Simulation summary

## zinc monoxide, pair made of a substitutional fluorine impurity at the oxygen site and a substitutional silver impurity at the zinc site, charge +1, spin 1/2, about Cs symmetry, nucleus: Zn with 4 O at 1.96 to 1.98 Å, 3.53 Å from the atom with the most spin
r2SCAN on HSE06 geometries results
remark: the isotropic part lacks core polarization
⁶⁷Zn isotropic hyperfine interaction A_iso: -5.77 MHz
⁶⁷Zn anisotropic hyperfine constant b (A∥ = a + 2b): 1.13 MHz

## aluminium nitride, pair made of a missing aluminum atom and a substitutional zinc impurity at the aluminum site, charge 0, spin 1, about Cs symmetry, nucleus: Zn with 4 N at 1.98 to 2.04 Å, part of the defect, 3.16 Å from the atom with the most spin
PBEsol on HSE06 geometries results
remark: the ground state is unsure; may be spin-contaminated; the isotropic part lacks core polarization
⁶⁷Zn isotropic hyperfine interaction A_iso: 6.96 MHz
⁶⁷Zn anisotropic hyperfine constant b (A∥ = a + 2b): 1.83 MHz